First-principles data

r2SCAN+SOC predicts that a silver substitutional on tungsten (AgW) in beta-BW (1 in 14) (remark: doubtful: it includes the strain energy of another functional's geometry) has a ΔE_sub of 3.2 eV.
HSE06 gives a silver substitutional on zinc (AgZn) (4-fold site) in Ga4La2ScZn3 (space group C222) (1 in 9) a ΔE_sub of 0.3 eV.